Calculated properties

GGA-PBEsol run on HgCd₃S₃Se (P3m1) finished: hole effective mass m_h* harmonically averaged over directions = 0.137 m_0
SevenNet-l3i5 (machine-learned potential) run on CoCuIn₂ intermetallic (P4/mmm) (remark: not the ground state; doubtful: it relaxed to a cell whose proportions differ from the given one's by over 8%) finished: V/N = 16.5 Å³/atom
PBE+D3(BJ) run on tetradymite-type Sb₂SeTe₂, +2.4% strain applied along the [0001] axis finished: mean strain normal to the load axis = -0.525 %
r²SCAN run on Sc2V2GeSi (P4mm) finished: magnetic moment = 0.18 Bohr magnetons per atom